Calculated properties

Compound & Case & Method & Remark & Result \\
\hline
MoO₂Cl(ads) → MoOCl(ads) + O(ads) on Mo(110) at an O precoverage of 8.0 nm⁻² & 1.12 nm² cell & optB88-vdW//rev-vdW-DF2 & the same calculation in rev-vdW-DF2 missed its lab check on clean surfaces' barriers; the layer rearranges into a higher form than its reference, and a lower one may exist; the barrier may be too high, as the path starts above the reactants' lowest state; the saddle has no imaginary mode on a rigid slab & E_a from the adsorbed reactant 0.67 eV \\
amorphous InGaZnO4 of low density (4.75 g/cm³) & O atom (bonded to 2 In and 1 Ga; 3.88 Å from the defect) at an O vacancy holding one H (charge +1; as H on metal; the missing O was bonded to 2 In and 1 Ga; nearest metals Ga at 1.9 Å, In at 2.4 Å, In at 2.9 Å, Zn at 3.3 Å and Zn at 4.0 Å) & HSE06 on r²SCAN geometries & such values missed their lab check; a learned potential made the glass & C_Q (e²qQ/h) of ¹⁷O 3.28 MHz \\